First-principles data

## MnFe$_{5}$Sn$_{2}$Ge$_{2}$ (#8), ε_[100] = +1%, uniaxial
DFT-PBE results
maximum first-shell bond length around tin: 3.007 angstrom
mean strain normal to the load axis: -0.278 %

## SnGe2Si3N8 (Pm), -3% uniaxial strain along [100]
DFT-PBEsol results
maximum first-shell bond length around tin: 2.034 angstrom
mean strain normal to the load axis: 0.811 %

## Sn2Si (Imma), -0.5% uniaxial strain along [010]
DFT (r2SCAN) results
maximum first-shell bond length around tin: 2.786 angstrom
mean strain normal to the load axis: 0.118 %

## SnSiO4 (P2), at 4.5 GPa
DFT-PBEsol results
maximum first-shell bond length around tin: 2.231 angstrom
(V − V$_{0}$)/V$_{0}$: -11.23 %

## Ag2InSn (Cmmm), -1% biaxial strain in the (010) plane
DFT (r2SCAN) results
maximum first-shell bond length around tin: 3.123 angstrom
perpendicular strain ε$_{⊥}$ along the (010) normal: 0.804 %

## Pb$_{3}$Sn$_{2}$S$_{5}$ (#12)
DFT (r2SCAN) results
maximum first-shell bond length around tin: 2.972 angstrom

## MoSn$_{2}$S$_{6}$ (#12), (001) biaxial strain, ε = -1.2%
rev-vdW-DF2 results
maximum first-shell bond length around tin: 2.641 angstrom
perpendicular strain ε$_{⊥}$ along the (001) normal: 0.593 %

## VSn$_{2}$ (#70), ε_[010] = -0.8%, uniaxial
DFT-PBEsol results
maximum first-shell bond length around tin: 3.501 angstrom
mean strain normal to the load axis: 0.221 %

## Ni3Cu3Sn2 (Pm), -1% uniaxial strain along [001]
DFT-PBE results
maximum first-shell bond length around tin: 2.776 angstrom
mean strain normal to the load axis: 0.327 %

## SnSi$_{5}$ (#44), (001) biaxial strain, ε = -2%
DFT-PBEsol results
maximum first-shell bond length around tin: 2.571 angstrom
perpendicular strain ε$_{⊥}$ along the (001) normal: 1.649 %

## SrSnS3 (Pnma)
DFT-PBEsol results
maximum first-shell bond length around tin: 2.626 angstrom

## Au10SnBi (C2), -0.8% uniaxial strain along [100]
DFT-PBE results
maximum first-shell bond length around tin: 3.018 angstrom
mean strain normal to the load axis: 0.382 %

## SnHgSeTe (Pmm2)
DFT (r2SCAN) results
maximum first-shell bond length around tin: 3.365 angstrom

## TiSnS$_{2}$Se$_{2}$ (#10), (100) biaxial strain, ε = -3%
PBE+D3(BJ) results
maximum first-shell bond length around tin: 2.693 angstrom
perpendicular strain ε$_{⊥}$ along the (100) normal: 3.603 %

## Mg$_{14}$SnSb (#38), (001) biaxial strain, ε = +1.2%
DFT-PBEsol results
maximum first-shell bond length around tin: 3.439 angstrom
perpendicular strain ε$_{⊥}$ along the (001) normal: -0.909 %

## Cu2CoSnSe4 (Fmm2), +3% uniaxial strain along [001]
DFT-PBEsol results
maximum first-shell bond length around tin: 2.636 angstrom
mean strain normal to the load axis: -1.161 %